{"compound": "RuSrTeO6", "space_group": "P312, No. 149", "method": "DFT (PBEsol)", "largest spin moment on one atom [μB]": 1.232}
{"compound": "PtNi2Ge4", "space_group": "R-3m", "method": "PET-OMat-S (machine-learned potential)", "elastic constant C44 [GPa]": 58.87, "Poisson's ratio (Hill average)": 0.325, "longitudinal speed of sound in a polycrystal [km/s]": 4.565, "transverse speed of sound in a polycrystal [km/s]": 2.325, "elastic Debye temperature [K]": 309.8}
{"compound": "Mo5V", "space_group": "Cmmm, No. 65", "method": "DFT-LDA", "density of states within about 0.2 eV of the Fermi level [states/eV per atom]": 0.546}
{"compound": "InCaF6", "space_group": "Fm-3m, No. 225", "method": "r2SCAN-L", "density of states within about 0.2 eV of the Fermi level [states/eV per atom]": 1.737}
{"compound": "LaZrGe", "space_group": "P4/nmm", "system": "neutral Zr interstitial, 24-atom cell, from the pure elements", "method": "vdW-DF3-opt2", "remark": "doubtful: it includes the strain energy of another functional's geometry", "formation energy [eV]": 1.97}
{"compound": "Fe2BiLaO6", "space_group": "R32, No. 155", "method": "MS-PBEl", "volume [Å³ per atom]": 12.3}
{"compound": "Pd2In3", "space_group": "P-3m1", "system": "Sn substituting for Pd, 25% Sn", "method": "DFT (PBEsol)", "density of states within about 0.4 eV of the Fermi level [states/eV per atom]": 0.428}
{"compound": "stannite Cu2ZnSiTe4", "space_group": "I-42m", "system": "Ni substituting for Si, 1 in 4", "experiment": "undoped Cu2ZnSiTe4 (stannite, I-42m): band gap = 1.47 eV (300 K, direct)", "method": "HSE06 hybrid DFT", "calculated widest gap near the Fermi level [eV]": 0.382, "calculated gap between filled and empty levels [eV]": 0.000}